Calculations on O1 Sc1 Ti1 (space group P4/nmm) with rVV10 yield a ΔHf of -2.07 eV/atom.
With DFT-HSE06, we obtain for Cu1 Ga1 Mg1 Sr1 (space group R3m) a ΔHf of -0.19 eV/atom.
Calculations on H6 Lu1 Rh1 (space group R-3m) with SevenNet-0 (machine-learned potential) yield a ΔHf of -0.37 eV/atom.
With SCAN, we obtain for B4 Nb1 (space group P6_3/mmc) a ΔHf of -0.20 eV/atom.